DFT results

Li6Ho(BO3)3 [P21/c], F on O's site, site 4e at 0.41 0.55 0.32 | r²SCAN with HSE06 band edges | zero-phonon line (ZPL) for hole capture at q = -1: 4.77 eV | Franck-Condon shift d_FC for capture of a hole by a center of charge -1: 2.05 eV | mean phonon energy ħω for hole capture at q = -1: 86 meV | lower-bound Huang-Rhys factor for capture of a hole by the defect with charge -1: 23.9 | classical NMP hole-capture barrier (initial charge state -1): 0.90 eV | peak emission energy E_em for hole capture at charge -1 (if radiative): 2.72 eV
BaPtCl6 [C2/c], interstitial Cl | r²SCAN+rVV10 with HSE06 band edges | zero-phonon line (ZPL) for hole capture at q = -1: 2.14 eV | Franck-Condon shift d_FC for capture of a hole by a center of charge -1: 0.85 eV | mean phonon energy ħω for hole capture at q = -1: 15 meV | lower-bound Huang-Rhys factor for capture of a hole by the defect with charge -1: 57.0 | classical NMP hole-capture barrier (initial charge state -1): 0.50 eV | peak emission energy E_em for hole capture at charge -1 (if radiative): 1.30 eV
TaGaSrO5 [C2/c, #15], titanium dopant on a tantalum site (Ti(Ta)) | r²SCAN with HSE06 band edges | E_ZPL (electron capture, initial charge 0): 4.11 eV | Franck-Condon shift d_FC for capture of an electron by a center of charge 0: 1.24 eV | average phonon energy for electron capture in charge state 0: 58 meV | Huang–Rhys factor S (lower bound, electron capture, q = 0): 21.4 | classical nonradiative multiphonon (NMP) barrier for electron capture in charge state 0: 1.67 eV | free-to-bound emission peak (radiative electron capture, initial q = 0): 2.87 eV
corundum-type Ta2Mg4O9, fluorine dopant on an oxygen site (F(O)), 6f site at (0.29, 0, 0.25) | r²SCAN with HSE06 band edges | zero-phonon line (ZPL) for hole capture at q = 0: 4.80 eV | Franck-Condon shift d_FC for capture of a hole by a center of charge 0: 1.31 eV | mean phonon energy ħω for hole capture at q = 0: 69 meV | lower-bound Huang-Rhys factor for capture of a hole by the defect with charge 0: 19.0 | classical NMP hole-capture barrier (initial charge state 0): 2.33 eV | peak emission energy E_em for hole capture at charge 0 (if radiative): 3.49 eV